{"formula": "perovskite SrTiO3 with 1 Hf for Ti in 4 formula units", "case": "(110) film at -2% biaxial strain, space group P1", "xc": "HSE06 on r2SCAN+rVV10 geometries", "remark": "not checked against measurements; for one orientation of the dopants", "theoretical E_gap [eV]": 3.9}
{"formula": "yttrium-doped wurtzite GaN (16.7% of cation sites)", "case": "(0001) film at -2% biaxial strain, one quasi-random Ga40Y8N48 cell, uniform polarization reversal through the layered hexagonal structure", "xc": "HSE06 on r2SCAN+rVV10 geometries", "theoretical E_gap (at the transition state) [eV]": 2.8}
{"formula": "Pca2_1 HfO₂ with 12.5 cat.% Al filling consecutive cation layers one by one along the a axis and compensating V_O on 3.12% of O sites", "case": "stress-free, Hf28Al4O62 cell", "xc": "HSE06 on r2SCAN+rVV10 geometries", "remark": "not checked against measurements", "theoretical E_gap (counting any defect levels) [eV]": 5.8}
{"formula": "yttrium-doped HfO₂, monoclinic P21/c polymorph, 12.5% cation-site substitution, 3.12% of O sites vacant as compensation", "case": "clamped to the polar phase's (111) plane at +2% biaxial strain, in its own lowest orientation, one quasi-random Hf28Y4O62 cell", "xc": "HSE06 on r2SCAN+rVV10 geometries", "remark": "not checked against measurements", "theoretical E_gap (counting any defect levels) [eV]": 5.3}
{"formula": "layered hexagonal (held flat) GaN with Sc on 41.7% of the cation sites", "case": "stress-free, one quasi-random Ga28Sc20N48 cell", "xc": "HSE06 on r2SCAN+rVV10 geometries", "remark": "this method missed its lab check", "theoretical E_gap (counting any defect levels) [eV]": 2.8}
{"formula": "zinc-doped ZrO₂, monoclinic P21/c polymorph, 3.12% cation-site substitution, 1.56% of O sites vacant as compensation", "case": "stress-free, one quasi-random Zr31ZnO63 cell", "xc": "HSE06", "remark": "not checked against measurements", "theoretical E_gap (counting any defect levels) [eV]": 5.3}
{"formula": "wurtzite ZnO with Sr on 16.7% of the cation sites", "case": "stress-free, one quasi-random Zn40Sr8O48 cell", "xc": "HSE06 on r2SCAN+rVV10 geometries", "remark": "this method missed its lab check", "theoretical E_gap (counting any defect levels) [eV]": 2.9}
{"formula": "wurtzite AlN doped with Zr (6.25% of cation sites), charge-compensated by cation vacancies (2.08% of cation sites)", "case": "(0001) film at 0% biaxial strain, one quasi-random Al44Zr3N48 cell", "xc": "r2SCAN", "remark": "the same calculation in HSE06 missed its lab check", "theoretical E_gap (counting any defect levels) [eV]": 2.9}
{"formula": "4-layer stack of BN in Ab Bc Cb Bc stacking", "case": "sites lettered from the bottom, anions in capitals", "xc": "r2SCAN+rVV10", "remark": "not checked against measurements", "theoretical E_gap [eV]": 4.8}
{"formula": "Y-doped polar orthorhombic Hf₀.₅Zr₀.₅O₂ (Pca2₁) with Y on 12.5% of cation sites and charge-compensating vacancies on 3.12% of O sites", "case": "(001) film at +2% biaxial strain, one quasi-random Hf14Zr14Y4O62 cell", "xc": "HSE06 on r2SCAN+rVV10 geometries", "remark": "not checked against measurements", "theoretical E_gap (counting any defect levels) [eV]": 5.2}
{"formula": "monoclinic HfO₂ (P21/c) with 6.25% of its metal sites occupied by Si and 1.56% of its O sites empty, the vacancies being uncompensated", "case": "stress-free, one quasi-random Hf30Si2O63 cell", "xc": "HSE06", "remark": "not checked against measurements", "theoretical E_gap (counting any defect levels) [eV]": 4.0}
{"formula": "Ca-doped polar orthorhombic HfO₂ (Pca2₁) with Ca on 3.12% of cation sites and charge-compensating vacancies on 1.56% of O sites", "case": "clamped to the polar phase's (001) plane at +2% biaxial strain, in its own lowest orientation, one quasi-random Hf31CaO63 cell", "xc": "HSE06 on r2SCAN+rVV10 geometries", "remark": "not checked against measurements", "theoretical E_gap (counting any defect levels) [eV]": 5.2}